Simulation summary

Task: estimate the a learned potential, on a structure that the potential relaxed and DFT didn't result for ScZr₄CuTe₂ (I4/mcm).
Answer: mean atomic volume of the structure optimised with a machine-learned potential and not with DFT 20.43 Å3/atom, MLIP formation energy (MLIP-relaxed structure, no DFT relaxation) -0.583 eV per atom and MLP-predicted formation energy with respect to competing phases for a structure relaxed by the MLP only, without DFT 95 meV atom⁻¹

Q: What does a learned potential, on a structure that the potential relaxed and DFT didn't give for ZnSn₂Cl₆ (P-31m)?
A: The mean atomic volume of the structure optimised with a machine-learned potential and not with DFT is 26.86 Å3/atom, the MLIP formation energy (MLIP-relaxed structure, no DFT relaxation) is -1.158 eV per atom and the MLP-predicted formation energy with respect to competing phases for a structure relaxed by the MLP only, without DFT is 99 meV atom⁻¹.